Simulation summary

Within RPBE on rescaled rev-vdW-DF2 geometries, a layer of atomic N on the Si-terminated C49-TiSi2(021) surface (axes a < c < b, 4.9 N atoms/nm²) (remark: the same calculation in rev-vdW-DF2 missed its lab check on pure metals; the real surface would probably be partly covered by its own adatoms) is found to have an E_ads per N atom vs. gas-phase NH3 − (3/2) H2, negative when exothermic of 0.06 eV.
Within BEEF-vdW on rescaled rev-vdW-DF2 geometries, a layer of atomic N on the Cu(100) surface (5.1 N atoms/nm²) (remark: the same calculation in rev-vdW-DF2 missed its lab check on pure metals; metastable, as a structure with two adatoms bonded lies lower) is found to have an E_ads per N atom vs. gas-phase NH3 − (3/2) H2, negative when exothermic of 1.57 eV.